First-principles data

Crystal, Space group, Functional, Remark, Result
MgIr2Sn, Fm-3m, r2SCAN, -, absorption of a small sphere in water (400 to 700 nm) 15 μm²/μm³; absorption of a small sphere in water (700 to 1350 nm) 6.3 μm²/μm³
Sr₂NiIr₃Ge₄, P-4m2, r2SCAN, -, net magnetic moment 0.1 μB per atom
SrMnC, P4/nmm, r2SCAN+rVV10, -, reflectance (450 nm) 26 %; reflectance (550 nm) 39 %; reflectance (633 nm) 47 %; reflectance (650 nm) 48 %
Rb₃Cu₂F₇, I4/mmm, r2SCAN+U, -, nearest neighbours (Cu–F) 1.89 Å; nearest neighbours (Rb–F) 2.82 Å
NiAu₂AlO₆, C2/c, r2SCAN+U, -, field gradient Vzz (Ni) 4.17 ×10²¹ V/m²; field gradient's asymmetry (Ni) 0.24; quadrupole coupling size (Ni) 16.3 MHz; highest NQR line (Ni) 8.25 MHz; field gradient Vzz (Al) 2.57 ×10²¹ V/m²; field gradient's asymmetry (Al) 0.74
AuGeF₆, P-1, r2SCAN+rVV10, -, distance to the next valence band of its spin 0.28 eV
Au₂ZrGe, P4/mmm, r2SCAN, -, unscreened plasma energy of free electrons 3.74 eV; least unscreened plasma energy over polarisations 3.02 eV; lowest plasmon 13.25 eV; plasmonic quality −ε1/ε2 at 633 nm 0.00; sunlight absorbed by an opaque piece 40 %; daylight through a 10 nm film 18 %
HgGeSe, P2₁/m, r2SCAN+rVV10, -, "band centre from the Fermi level (filled shells, Se 4p) -3.65 eV"
Ag₂GaBS₄, I-4, r2SCAN shifted to the HSE06 gap, -, refractive index at 589 nm (across c) 2.68; refractive index at 589 nm (along c) 2.61
La₂TiRh₃As₄, P-4m2, r2SCAN, -, elastic constant (C11) 197 GPa; elastic constant (C12) 87.6 GPa; elastic constant (C13) 100 GPa; elastic constant (C33) 186 GPa; elastic constant (C44) 36.6 GPa; elastic constant (C66) 35.2 GPa
La₃In, P6₃/mmc, r2SCAN, -, log moment slope with log volume 6.00; hydrostatic bulk modulus 37.1 GPa
Na₂SmBiSe₄, P2/m, r2SCAN+rVV10, 4f levels left out, energy above hull 2 meV/atom; density 5.70 g/cm³; formation energy with spin-orbit coupling -1.380 eV/atom